Simulation summary

Q: What does r2SCAN+rVV10 give for non-polar orthorhombic (Pbcn) Hf0.5Zr0.5O2 with Se on 6.25% of the anion sites (stress-free, one quasi-random Hf16Zr16O60Se4 cell)?
A: The mean Bader charge of Hf is 2.69 e, the mean Bader charge of Zr is 2.65 e, the mean Bader charge of O is -1.35 e and the mean Bader charge of Se is -1.07 e.